formula & symmetry & case & method & remark & result \\
\hline
Ti2TaC2N & P-3m1 & neutral C vacancy, 24-atom cell & OFR2 & - & density of states within about 0.4 eV of the Fermi level 0.356 states/eV per atom \\
SrCuTeO$_{6}$ & P312, #149 & Te$_\text{i}^{0}$, 27-atom cell & DFT (r2SCAN) & - & density of states within about 0.4 eV of the Fermi level 0.074 states/eV per atom; spin polarisation near the Fermi level -98.30 %; net spin moment of the cell 3 μB; largest spin moment on one atom 0.714 μB \\
Ba$_{3}$ScZr$_{2}$O$_{9}$ & P-3m1, #164 & - & DFT (r2SCAN) & - & density of states within about 0.4 eV of the Fermi level 0.603 states/eV per atom \\
SnGe$_{3}$Si & Cm, #8 & Ge$_\text{Si}^{0}$ (site 2 of 2), 30-atom cell & DFT-PBEsol & doubtful: it relaxed to a cell whose proportions differ from the given one's by over 8% & density of states within about 0.4 eV of the Fermi level 0.077 states/eV per atom \\